1. Na3P11 (Pbcn): HSE06 calculated E$_g$ 2.65 eV